Computed values

Compound; Space group; Case; Theory; Remark; Highest Γ-point phonon frequency [cm-1]
Al2Ru; I4/mmm, no. 139; under 15 GPa; LDA; without LO-TO splitting; 495